Computed values

## H-terminated Si(111) (one H per surface Si atom), recoil ejection of H from the surface, recoil of the topmost H atom (1 H-Si bond to the surface) at 25° to the outward normal, random open azimuth, 1.15 nm² supercell at 0 K
r²SCAN molecular dynamics results
remark: not checked against measurements
outward kinetic energy left to the H once it has escaped (estimated after a recoil of 3.886 eV): 0.12 eV
outward kinetic energy left to the H once it has escaped (estimated after a recoil of 4.233 eV): 0.35 eV
outward kinetic energy left to the H once it has escaped (estimated after a recoil of 5.747 eV): 1.55 eV